Compound; Space group; Functional; Remark; ΔH_mix relative to SnTe (Fm3̄m) and CaTe (Fm3̄m) [meV atom⁻¹]
Sn₃CaTe₄; No. 221; DFT (PBEsol); doubtful; 14.55